DFT results

| Crystal | Symmetry | Functional | Remark | Energy relative to the P3121 structure [meV/atom] |
|---|---|---|---|---|
| HgTe | F$\bar{4}$3m | LDA | doubtful: it includes the strain energy of another functional's geometry | -38.29 |
| low-cristobalite GaPO$_{4}$ | - | PET-OMAD-S+D3(BJ) (machine-learned potential) | - | 10.18 |
| rutile (TiO$_{2}$) | - | PBE+U | - | -41.26 |
| fluorite-type SiO$_{2}$ | - | BKS (force field) | - | 806.5 |
| FePO$_{4}$ | Cmcm | revTPSS | doubtful: it includes the strain energy of another functional's geometry | 13.09 |
| BSbO$_{4}$ | P6$_{4}$22 | revTPSS | - | 137.8 |
| tiemannite (HgSe) | - | PET-OMAD-S (machine-learned potential) | - | -84.30 |
| Se | Pbam | r2SCAN+D3(BJ) | doubtful: it includes the strain energy of another functional's geometry | 182.1 |
| alpha-quartz GeO$_{2}$ | - | LDA | - | 0.00 |
| Te | C2/m | SCAN | doubtful: it includes the strain energy of another functional's geometry | 27.18 |
| rutile-type BeF$_{2}$ | - | PET-MAD-S 1.6 (machine-learned potential) | - | 250.5 |